{"compound": "Ba2 O6 Ta1 Ti1", "space_group": "P4/mmm", "system": "12 GPa", "method": "LAK", "computed VBM–CBM gap [eV]": 0.00}
{"compound": "Ga3 Pb1", "space_group": "Pm-3m", "method": "LDA", "remark": "doubtful", "density of states within about 0.2 eV of the Fermi energy [states/eV per atom]": 0.347, "⟨v_F⟩ [10⁵ m/s]": 12.84}
{"compound": "As1 B1 Ga1 Sb1", "space_group": "R3m", "method": "rev-vdW-DF2", "volume per atom [Å³ per atom]": 20.3}
{"compound": "La2NiGaSb4", "space_group": "P-4m2", "method": "r2SCAN", "formation energy [eV per atom]": -0.74}